crystal	space group	system	method	remark	result
C6Cl2N2S4	P21/c	at 6 GPa	HISS	-	calculated E_g^dir 1.347 eV
Au3Pt2	R-3m, no. 166	at a pressure of 4 GPa	PET-MAD-S 1.6 (machine-learned potential)	-	mean atomic volume 16 A^3/atom
Ba2MgN6Si6O6	R-3	-	SevenNet-l3i5 (machine-learned potential)	-	C11 52.93 GPa; C12 17.18 GPa; C13 0.63 GPa; C33 48.33 GPa; C44 10.64 GPa
Hf2TaRu	P4/mmm	-	rSCAN	-	average DOS within approximately ±0.2 eV of the Fermi level 0.837 states/eV per atom; average v_F 4.398 10⁵ m/s
IrSr3C3P2N	Pm, no. 6	-	LAK	doubtful: it includes the strain energy of another functional's geometry	E_f -0.5 eV atom⁻¹
Nb6Mo5Al	Immm	-	PET-OMat-S (machine-learned potential)	-	modulus of rigidity (Hill average) 66.45 GPa; VRH Young's modulus 179.2 GPa; isotropic Poisson ratio (VRH) 0.348; longitudinal sound speed in the polycrystalline material 5.737 km s⁻¹; polycrystalline transverse sound velocity 2.766 km s⁻¹; θ_D^el 360.4 K
Ag2Tl2SeS	Ima2, no. 46	-	r2SCAN meta-GGA	-	crystallographic density D_x 8.173 g cm⁻³; mean nearest-neighbour (NN) spacing 2.863 Å; unit cell dimension a 8.527 Å; length of lattice vector b 8.523 Å; unit-cell parameter c 16.45 Å
Al2Li3PdZr2	P3m1, no. 156	-	DFT (PBEsol)	-	E_f -0.1 eV atom⁻¹